{"compound": "zinc indium aluminum oxide (Zn₄InAlO₇)", "space_group": "P6₃/mmc, no. 194", "system": "-2.4% uniaxial strain along [1-100]", "method": "r2SCAN", "mean electron effective mass [m_e]": 0.27}
{"compound": "PtS", "space_group": "P42/mmc", "system": "+1.5% biaxial strain in the (001) plane, other dimensions held", "method": "LDA", "remark": "doubtful: the gap is so narrow that the bands may be inverted", "mean electron effective mass [m_e]": 1.00}
{"compound": "Be2 S3 Te2 Zn3", "space_group": "R3m, no. 160", "method": "PBEsol", "mean electron effective mass [m_e]": 0.20}
{"compound": "LaCrH6", "space_group": "R-3m", "method": "optB86b-vdW", "remark": "not the ground state", "mean electron effective mass [m_e]": 0.45}
{"compound": "Hf-Pd-Pb compound HfPdPb", "space_group": "F4̄3m, no. 216", "method": "LDA", "mean electron effective mass [m_e]": 0.48}
{"compound": "Cd3 Mg1 S1 Se3", "space_group": "P3m1, no. 156", "method": "PBEsol", "mean electron effective mass [m_e]": 0.11}
{"compound": "C₁₈H₈N₄O₂", "space_group": "C2/m, no. 12", "system": "at 1 GPa", "method": "HSE06+D3(BJ)", "remark": "doubtful", "mean electron effective mass [m_e]": 1.29}
{"compound": "calcium hafnium sulfide (Ca₂HfS₄)", "space_group": "Pbam, no. 55", "system": "on the lattice of Sr2HfS4", "method": "GLLB-SC", "mean electron effective mass [m_e]": 0.68}
{"compound": "ruthenium iron phosphide (RuFeP₄)", "space_group": "P2/m, no. 10", "system": "+1% biaxial strain in the (001) plane", "method": "PBEsol", "remark": "doubtful: the gap is so narrow that the bands may be inverted", "mean electron effective mass [m_e]": 1.22}
{"compound": "lithium yttrium rhodium antimonide (LiYRhSb)", "space_group": "F4̄3m, no. 216", "method": "PBEsol", "mean electron effective mass [m_e]": 0.39}
{"compound": "CsRb3Cd4O2S4", "space_group": "P1", "method": "r2SCAN", "mean electron effective mass [m_e]": 0.28}
{"compound": "AlGa4PAs4", "space_group": "R3m", "method": "r2SCAN-L", "mean electron effective mass [m_e]": 0.08}